DFT results

Calculations on the Mn_Sn defect in columbite-type tin dioxide (doped with 12.5% manganese) with r2SCAN yield a M_tot per cell of 3 Bohr magnetons and a maximum site-projected spin moment of 2.673 Bohr magnetons. Calculations on a neutral Al vacancy (next to 6 Al, 2 Cu and 4 Mo) in Mo4NiCuAl10 (Pmmm) (32-atom cell) with optPBE-vdW yield a density of states within about 0.4 eV of the Fermi energy of 0.609 states/eV per atom, a DOS spin polarization near EF of -12.63 %, a M_tot per cell of 1.671 Bohr magnetons and a maximum site-projected spin moment of 0.367 Bohr magnetons. With r2SCAN, we obtain for PdTl₂Br₂Cl₄ (#139) a ΔEf of -0.87 eV/atom. With r²SCAN+rVV10, we obtain for Pb₂Sn₂SeTe₃ (010) (#12) (11.1 Å thick film) an electron affinity of 4.28 eV.